{"formula": "ThRhPd2", "sg": "#123", "xc": "the RPA on formation and cohesion (on r2SCAN's orbitals)", "formation energy by the RPA [eV per atom]": -0.86}